Within r²SCAN, BaC4Mg3O12 in R32, rhombohedral (for T = 600 K) is found to have a 100 × F_cubic/F_harmonic at classical thermal displacements of 18, a percent of heat-carrying phonon scattering due to four-phonon processes of 40 and a 100 × κC/(κP + κC) of 47.

Ba3S6TlU in R-3c, rhombohedral was studied in r²SCAN+rVV10, where its max. phonon frequency equals 335 cm-1, its average phonon wavenumber equals 144 cm-1, its Debye temperature from the mean phonon frequency equals 277 K, its maximum phonon gap width Δω_max equals 33 cm-1, its vibrational energy at 0 K equals 26.8 meV/atom and its cV(298 K) equals 0.249 kJ/(kg K).

Within HSE06 with spin–orbit coupling, holes in CaO6SrTi2 in Pmc21, orthorhombic is found to have a S (300 K, doping 1e+18 cm⁻³) of 752 μV K⁻¹, a S (300 K, doping 1e+19 cm⁻³) of 554 μV K⁻¹, a S (300 K, doping 1e+20 cm⁻³) of 357 μV K⁻¹ and a S (300 K, doping 1e+21 cm⁻³) of 174 μV K⁻¹.

Within r²SCAN+U, CsF3OV in Pbam, orthorhombic is found to have a root mean square displacement (RMSD) of Cs along the crystallographic a axis at 298 K of 0.159 Å, an rms displacement u_rms of Cs along [010] at T = 298 K of 0.152 Å, a u_rms of Cs along c at 298 K of 0.120 Å, a root mean square displacement (RMSD) of V along the crystallographic a axis at 298 K of 0.100 Å, an rms displacement u_rms of V along [010] at T = 298 K of 0.115 Å and a u_rms of V along c at 298 K of 0.078 Å.